First-principles data

Task: estimate the r2SCAN-D4//ωB97X-D3(BJ) result for cleavage of the Ta(GeH₃)Cl₃–Cl bond in gas-phase Ta(GeH₃)Cl₄ (remark: not checked against measurements).
Answer: BDE at 0 K 3.98 eV

Task: estimate the PBE0-D3(BJ)//ωB97X-D3(BJ) result for the gas-phase dissociation SnHEt2 → SnHEt + C2H5 (remark: not checked against measurements).
Answer: BDE at 0 K 1.54 eV

Q: What does PBE0-D3(BJ)//ωB97X-D3(BJ) give for cleavage of the CHBr₂–Br bond in gas-phase CHBr₃ (remark: not checked against measurements)?
A: The BDE at 0 K is 2.48 eV.

Q: What does CCSD(T)//ωB97X-D3(BJ) give for the gas-phase dissociation ZnMe2 → ZnMe + CH3 (remark: not checked against measurements)?
A: The BDE at 0 K is 3.23 eV.